We ran r2SCANh on Mg5SSeTe3 in R3m (uniaxial [1-100] strain of +2.4%) and found that its computed band gap is 2.69 eV. We ran MACE-MPA-0 (machine-learned potential) on the magnesium copper hafnium oxide MgCuHfO4 in Imma and found that its K_0 is 129 GPa. When titanium diselenide (TiSe2) in R3m is calculated with r2SCAN, the electronic DOS in a window of about ±0.2 eV centered on the Fermi energy is 0.497 states/eV per atom and the mean Fermi speed is 1.377 10⁵ m/s. We ran r2SCAN+SOC on chalcopyrite zinc tin antimonide (uniaxial [100] strain of -1.5%) and found that its E(ε) − E(0) is 1.022 meV per atom and its tension-positive uniaxial stress is -0.689 GPa. When Al2NP in Pmma is calculated with PET-MAD-S 1.6+D3(BJ) (machine-learned potential), the softest optical mode frequency at q = 0 (negative if unstable) is -353.0 1/cm. When Cu2ZnGeTe4 in Ama2 (uniaxial [010] strain of +1.5%) is calculated with PBEsol, the computed band gap is 0.00 eV. We ran PBEsol on K3TeO3F3 in R3 and found that its conduction-band effective mass is 0.77 m_e. When ordered AlAs0.375Sb0.625 in R3m is calculated with r2SCAN, the average volume per atom is 27.0 A^3/atom.